HSE06-D3//r2SCAN+rVV10 run on TaCl₅ on chlorinated monoclinic HfO₂(1̄11) with 2.3 terminal and 6.9 bridging Cl per nm², adsorbed without dissociation, 0.76/nm² (remark: not checked against measurements) finished: adsorption energy, negative when adsorption is favourable = -0.94 eV